Computed values

| Compound | System | Functional | Remark | Bader charge of C (ground state) [e] | Bader charge of C (with the core hole, counting its charge) [e] | Adsorbate's gain of Bader electrons with the core hole (which overstates the charge transfer) |
|---|---|---|---|---|---|---|
| bare amorphous InGaZnO4 | C atom (bonded to 3 H and N; one of 2 alike) of intact adsorbed SiMe3(NMe2), coverage 0.86 per nm² | r2SCAN on r2SCAN+rVV10 geometries | one small patch, and a learned potential made the glass | 0.30 | -0.81 | 0.14 |